{"formula": "Ag4SiCO6", "sg": "Pm", "xc": "r²SCAN", "density [g/cc]": 6.261, "nearest-neighbor distance averaged over all atoms [angstrom]": 1.715, "lattice constant a [angstrom]": 2.961, "unit cell dimension b [angstrom]": 10.23, "lattice parameter c [angstrom]": 4.973, "∠(a, c) of the conventional cell [°]": 92.49}
{"formula": "Rh8FeCo", "sg": "Cmmm", "xc": "GGA-PBEsol", "density [g/cc]": 11.99, "nearest-neighbor distance averaged over all atoms [angstrom]": 2.599, "lattice constant a [angstrom]": 3.757, "unit cell dimension b [angstrom]": 18.40, "lattice parameter c [angstrom]": 3.757, "average distance between Co and its 12 nearest neighbours [angstrom]": 2.593}